Within CCSD(T) (Psi4, basis: cc-pV(T+d)Z), the insertion of AlH into H3Si-NH2 is found to have a reaction energy ΔE of -164.44 kJ/mol. Within CCSD(T) (PySCF, basis: cc-pV(T+d)Z), the insertion of AlH into H3Si-OH is found to have a reaction energy ΔE of -162.77 kJ/mol. the Si(NH<sub>2</sub>)(SiH<sub>3</sub>) + H<sub>3</sub>Si–OH insertion reaction was studied in MP2 (PySCF), where its reaction energy ΔE equals -168.18 kJ/mol.